{"formula": "AgTiZn", "sg": "P4/nmm", "xc": "DFT (r2SCAN)", "nearest neighbours (Ag–Zn) [Å]": 2.77, "nearest neighbours (Ti–Ti) [Å]": 2.82}